| compound | space group | theory | remark | result |
|---|---|---|---|---|
| AlPt₅ | P6̄2m, hexagonal | PET-OMat-S (machine-learned potential) | - | elastic constant C44 10.61 GPa; Poisson's ratio (Hill average) 0.458; longitudinal speed of sound in a polycrystal 3.701 km/s; transverse speed of sound in a polycrystal 1.026 km/s; elastic Debye temperature 140.1 K |
| CuNiPdSn₂ | P3m1, trigonal | SevenNet-0 (machine-learned potential) | - | elastic constant C44 4.75 GPa; Poisson's ratio (Hill average) 0.467; longitudinal speed of sound in a polycrystal 3.748 km/s; transverse speed of sound in a polycrystal 0.931 km/s; elastic Debye temperature 121.3 K |
| As₂Ga₄PSb | I4̄, tetragonal | PET-OMAD-S (machine-learned potential) | - | elastic constant C44 49.42 GPa; Poisson's ratio (Hill average) 0.244; Vickers hardness (empirical estimate) 5.811 GPa; longitudinal speed of sound in a polycrystal 4.688 km/s; transverse speed of sound in a polycrystal 2.727 km/s; elastic Debye temperature 315.3 K |
| GaIn₂Lu₂N₅ | R3̄m, rhombohedral | MACE-MPA-0 (machine-learned potential) | - | elastic constant C44 78.14 GPa; Poisson's ratio (Hill average) 0.280; longitudinal speed of sound in a polycrystal 5.367 km/s; transverse speed of sound in a polycrystal 2.967 km/s; elastic Debye temperature 426.1 K |
| CdZn3S3Se | P3m1 | PET-OMAD-S (machine-learned potential) | - | elastic constant C44 22.58 GPa; Poisson's ratio (Hill average) 0.326; longitudinal speed of sound in a polycrystal 4.674 km/s; transverse speed of sound in a polycrystal 2.376 km/s; elastic Debye temperature 285.9 K |
| Ga₅HfTi₂ | I4mm, tetragonal | PET-OMat-S (machine-learned potential) | doubtful: the cell is unstable against strain in DFT | elastic constant C44 16.63 GPa; Poisson's ratio (Hill average) 0.446 |
| CoP₂RuZr | I4̄m2, tetragonal | PET-OMat-S (machine-learned potential) | - | elastic constant C44 51.36 GPa; Poisson's ratio (Hill average) 0.339; longitudinal speed of sound in a polycrystal 6.177 km/s; transverse speed of sound in a polycrystal 3.050 km/s; elastic Debye temperature 425.2 K |
| Ti2PdAl3 | R-3m | EAM (force field) | doubtful: it relaxed to a cell whose proportions differ from the given one's by over 8% | elastic constant C44 30.06 GPa; Poisson's ratio (Hill average) 0.318; longitudinal speed of sound in a polycrystal 4.829 km/s; transverse speed of sound in a polycrystal 2.496 km/s; elastic Debye temperature 323.3 K |